Computed values

[r2SCAN+rVV10] MgZnS2 (P-4m2): magnetic moment = 0.0 μB/atom
[strained cells' levels (r2SCAN, without spin-orbit coupling)] half-Heusler yttrium platinum antimonide, temperature: 300, bands: hse06, carriers: holes, doping: 19: hole deformation potential = 2.1 eV
[DFT-r2SCAN] La4310 (Cmce, orthorhombic), (0 1 0)-oriented surface: electron work function = 2.9 eV
[DFT-r2SCAN] NaAl4W3Re4O27 (Pmc21, orthorhombic), (2 1 0)-oriented surface: surface energy γ = 1.1 J/m^2